Calculated properties

MoWO6 (space group No. 123), at a pressure of 3 GPa by GGA-PBE -> density of states within about 0.2 eV of the Fermi level 0.104 states/eV per atom
TiHfPb2O6 (space group No. 99) by WC (remark: doubtful) -> mean electron effective mass 0.96 m_e